Computed values

With DFT-LDA, we obtain for ScCl3 (R-3) a lowest zone-center optical phonon frequency (negative if imaginary) of 87.84 cm^-1.
With MEAM (force field), we obtain for fct FePt a lowest zone-center optical phonon frequency (negative if imaginary) of 172.7 cm^-1.
Calculations on Al3As2Sb (I-4m2) with PET-MAD-S 1.6 (machine-learned potential) yield a lowest zone-center optical phonon frequency (negative if imaginary) of 75.27 cm^-1.
Calculations on Al2PAs (#31) (under biaxial strain of +1.6% in the (001) plane, other dimensions fixed) with DFT (PBEsol) yield a lowest zone-center optical phonon frequency (negative if imaginary) of 75.17 cm^-1, an orientationally averaged electronic relative permittivity ε_r,∞ of 9.080 and a static refractive index n(0) averaged over directions of 3.013.
With LAK, we obtain for trigonal Te (P3121) (remark: doubtful: it relaxed to a cell whose proportions differ from the given one's by over 8%) a lowest zone-center optical phonon frequency (negative if imaginary) of 69.12 cm^-1.
Calculations on wurtzite BP (P63mc) with PW91 yield a lowest zone-center optical phonon frequency (negative if imaginary) of 216.7 cm^-1.
Calculations on TiW2HfSi4 (#25) with SevenNet-l3i5 (machine-learned potential) yield a lowest zone-center optical phonon frequency (negative if imaginary) of 43.12 cm^-1.
When HgS (P3221) is measured, the electronic permittivity is 7.9 (α, along c). With DFT (PBE), we obtain for HgS (P3221) a lowest zone-center optical phonon frequency (negative if imaginary) of 33.79 cm^-1 and an orientationally averaged electronic relative permittivity ε_r,∞ of 6.278.
Calculations on TaV3O8 (#65) with CHGNet 0.3.0 (machine-learned potential) yield a lowest zone-center optical phonon frequency (negative if imaginary) of -98.87 cm^-1.
With PET-OMat-S (machine-learned potential), we obtain for marcasite-type OsSb2 (uniaxial strain ∥ [100]: -2%) a lowest zone-center optical phonon frequency (negative if imaginary) of 88.52 cm^-1.
Calculations on InGaNSb (#25) with DFT (PBE) yield a lowest zone-center optical phonon frequency (negative if imaginary) of 68.82 cm^-1.
With MACE-MPA-0 (machine-learned potential), we obtain for CoVO4 (#65) a lowest zone-center optical phonon frequency (negative if imaginary) of -203.3 cm^-1.